monoclinic HgCdZn2Ti9N8 in #10 was studied in r2SCAN meta-GGA, where its net magnetization equals 0.0 Bohr magnetons per atom.

Within r2SCAN meta-GGA, trigonal BaThCuZnSi2 in #156 (remark: the magnetic order is undecided) is found to have a net magnetization of 0.0 Bohr magnetons per atom.

Within r2SCAN meta-GGA, trigonal Pt2In3 in #156 is found to have a net magnetization of 0.0 Bohr magnetons per atom.

orthorhombic Cs4Zn3F10 in #64 was studied in r2SCAN meta-GGA, where its net magnetization equals 0.0 Bohr magnetons per atom.

Within r²SCAN+rVV10, monoclinic CsSc5Hf2S12 in #12 is found to have a net magnetization of 0.0 Bohr magnetons per atom.

Within r²SCAN+rVV10, IrSiTe in C2/c is found to have a net magnetization of 0.0 Bohr magnetons per atom.

monoclinic AlNbO3 in #4 was studied in r2SCAN meta-GGA, where its net magnetization equals 0.0 Bohr magnetons per atom.

monoclinic La6Bi8O21 in #12 was studied in HSE06 hybrid DFT, where its net magnetization equals 0.0 Bohr magnetons per atom.

Within r²SCAN+rVV10, Nb2KrF12 in P-1 is found to have a net magnetization of 0.0 Bohr magnetons per atom.

tetragonal Sr2ScO3F in #129 was studied in r2SCAN meta-GGA, where its net magnetization equals 0.0 Bohr magnetons per atom.

Within r2SCAN meta-GGA, hexagonal TmV17B36 in #191 (remark: 4f moments left out) is found to have a net magnetization of 0.0 Bohr magnetons per atom.

orthorhombic TiWB2 in #63 was studied in r2SCAN meta-GGA, where its net magnetization equals 0.0 Bohr magnetons per atom.

monoclinic Hf2Sb in #12 was studied in r2SCAN meta-GGA, where its net magnetization equals 0.0 Bohr magnetons per atom.

MgTi2N2 in P4/nmm was studied in r2SCAN meta-GGA, where its net magnetization equals 0.0 Bohr magnetons per atom.

Within r2SCAN meta-GGA, tetragonal LaCu15CdZn8Ge7S32 in #81 is found to have a net magnetization of 0.0 Bohr magnetons per atom.

triclinic Cs8PbSn3Te12 in #1 was studied in HSE06+D3, where its net magnetization equals 0.0 Bohr magnetons per atom.

tetragonal SrLaAlGeO6 in #131 was studied in r2SCAN meta-GGA, where its net magnetization equals 0.0 Bohr magnetons per atom.

Within r2SCAN meta-GGA, hexagonal Pt2CuB in #194 is found to have a net magnetization of 0.0 Bohr magnetons per atom.

Within HSE06+D3, TlBi4In6SbS18 in Pm is found to have a net magnetization of 0.0 Bohr magnetons per atom.

Within r2SCAN meta-GGA, hexagonal Hf4CdGaBi2N2 in #194 is found to have a net magnetization of 0.0 Bohr magnetons per atom.

rhombohedral Ca3GeSe2S2 in #166 was studied in r²SCAN+rVV10, where its net magnetization equals 0.0 Bohr magnetons per atom.

Within r2SCAN meta-GGA, monoclinic CsRbCa2TiTa2O10 in #4 is found to have a net magnetization of 0.0 Bohr magnetons per atom.

Within r2SCAN meta-GGA, cubic Hf4BN3 in #221 is found to have a net magnetization of 0.0 Bohr magnetons per atom.

orthorhombic Mn2TaWN4 in #59 was studied in r2SCAN meta-GGA, where its net magnetization equals 0.0 Bohr magnetons per atom.